A neutral Te vacancy (site 2 of 3) in Ti5Te8 (C2/m) (26-atom cell, Te-rich) was studied in DFT (r2SCAN), where its defect formation energy equals 2.72 eV.

Within optB86b-vdW, a freestanding sheet of TiHf2Se6 (P-31m) (4 layers) is found to have an ionization energy of 5.47 eV.

IrCo2Ga (F-43m) was studied in DFT (r2SCAN), where its volume equals 12.5 Å³/atom.

An arsenic dopant on a silicon site in Pt3Si (C2/m) (1 in 8) was studied in DFT-PBEsol, where its substitution energy equals 1.89 eV.